Computed values

Formula & Symmetry & System & Method & Remark & Result \\
\hline
NaSO$_2$ & P2/c & (001) facet, 11.5 Å thick film & r²SCAN & - & work function φ 4.06 eV \\
KMg2Cd2As3 & R-3m & (11-20) surface, 4.4 Å film & HSE06 & - & IP 4.65 eV \\
CaBiBS$_4$ & C2/m & ultrathin sheet, number of layers: 1 & HISS+SOC & - & electron affinity 3.79 eV \\
CdZn$_4$S$_2$Se$_3$ & Imm2 & - & GAM & - & calculated maximum gap around the Fermi energy 1.544 eV; calculated ε(lowest unoccupied) − ε(highest occupied) 1.544 eV \\
TiPdGe & P63mc & (11-20) surface, 8.4 Å film & r²SCAN & doubtful: the average over energy may be far from the value at the Fermi level itself, and can even change the other way & density of states N(E) averaged over approximately E$_F$ ± 0.2 eV 0.619 states/eV per atom \\
MnCoNiSe3 & P21/m & sheet, 1 layer & r²SCAN & doubtful & net magnetic moment μ 0.73 Bohr magnetons per atom \\
Ta5W & P4/mmm & (110) surface, 9.2 Å film & HISS & - & work function φ 5.06 eV \\
PtAg$_2$ & P2/m & (001) facet, 12.3 Å thick film & HSE06 & - & density of states N(E) averaged over approximately E$_F$ ± 0.2 eV 0.269 states/eV per atom \\
Sc$_2$BiSbTe$_6$ & P1 & Y incorporated on the Sc sublattice (YSc) (site 2 of 2), substitution level 1/6 & HSE06+D3(BJ) & - & calculated maximum gap around the Fermi energy 1.119 eV; calculated ε(lowest unoccupied) − ε(highest occupied) 1.119 eV \\
La$_2$CuSi & R3m & (11$\bar{2}$0) facet, 8.4 Å thick film & HSE06 & - & work function φ 2.99 eV \\
BaCa$_3$Pd & I4mm & - & PBEsol & - & ΔE$_f$ -0.28 eV atom⁻¹ \\
Ca$_2$RuPt$_3$Si$_4$ & P$\bar{4}$m2 & neutral Pt vacancy (VPt) (5-fold site), calculated in a cell of 30 atoms & r²SCAN & - & average nearest-neighbor outward relaxation at the defect site -0.178 Å; maximum host-atom displacement 0.268 Å \\
Y$_2$Si$_3$Ge$_3$ & C2/m & - & PET-OMat-S (machine-learned potential) & - & ΔE$_f$ -0.39 eV atom⁻¹ \\
Ag3Cu & - & (110) film, about 8 Å thick ({100} on the underlying cubic axes), with Zn for the outermost Ag & N12 & doubtful & density of states N(E) averaged over approximately E$_F$ ± 0.2 eV 0.258 states/eV per atom \\
In$_3$Se$_4$ & R$\bar{3}$m & Ir incorporated on the In sublattice (IrIn) (6-fold site), substitution level 1/12 & optB86b-vdW & doubtful: it includes the strain energy of another functional's geometry & substitution energy 1.09 eV \\
Sc6AgTe2 & P-62m & - & HSE06 & - & calculated energy band gap 0.00 eV \\